DFT results

Crystal & Space group & Theory & Remark & Magnetic moment per atom [μB per atom] \\
\hline
Sr$_{2}$PtO$_{3}$ & Pmm2 & r2SCAN+rVV10 & - & 0.00 \\
SrTi$_{8}$NbGa$_{26}$AlO$_{5}$ & I4mm & r2SCAN & - & 0.00 \\
BiRhO & P4/nmm & r2SCAN+rVV10 & - & 0.00 \\
Mg$_{10}$Ni$_{3}$Pt$_{27}$ & I4/m & r2SCAN & the magnetic order is undecided & 0.09 \\
Pt$_{3}$Ga$_{2}$Si$_{4}$ & C2/m & r2SCAN & - & 0.00 \\
CdZnSi$_{2}$P$_{4}$ & I$\bar{4}$ & r2SCAN & - & 0.00 \\
Dy$_{5}$Lu$_{3}$Ir$_{2}$Ga$_{2}$ & F$\bar{4}$3m & r2SCAN & 4f moments left out & 0.00 \\
SmYO$_{2}$Br$_{2}$ & Pmma & r2SCAN & 4f moments left out & 0.00 \\
Mn$_{2}$GeSi$_{4}$O$_{12}$ & P$\bar{1}$ & r2SCAN+U+rVV10 & - & 0.00 \\
La$_{2}$Lu$_{3}$YMoSb$_{2}$ & P$\bar{6}$m2 & r2SCAN & - & 0.02 \\
LiZnBeAlS4 & Pc & r2SCAN & - & 0.00 \\
AgRh$_{2}$Se$_{4}$ & C2/m & r2SCAN+rVV10 & - & 0.00 \\
YCu$_{4}$Al$_{8}$ & I4/mmm & r2SCAN & - & 0.00 \\
Zr3Ti2Si3 & P63/mcm & r2SCAN & - & 0.00 \\
Hf$_{3}$Tl$_{2}$C$_{2}$ & P$\bar{3}$m1 & r2SCAN & - & 0.00 \\
tetragonal InTe & I4/mcm & r2SCAN & - & 0.00 \\
SiO$_{2}$ & P2/c & r2SCAN+rVV10 & - & 0.00 \\
RhIn31Sb32 & Cm & r2SCAN+rVV10 & - & 0.00 \\
TlAg$_{16}$Al$_{7}$B$_{8}$Se$_{32}$ & P$\bar{4}$ & HSEsol & - & 0.00 \\
KPt5 & P6/mmm & r2SCAN & - & 0.00 \\
Hf$_{3}$Os$_{4}$Ga$_{2}$ & I4/mmm & r2SCAN & - & 0.00 \\
K2VSbSe2S3 & P21 & r2SCAN+rVV10 & - & 0.00 \\
Pt$_{3}$Sn & P$\bar{6}$m2 & r2SCAN & - & 0.00 \\
NiGe$_{2}$ & Fm$\bar{3}$m & r2SCAN & - & 0.00 \\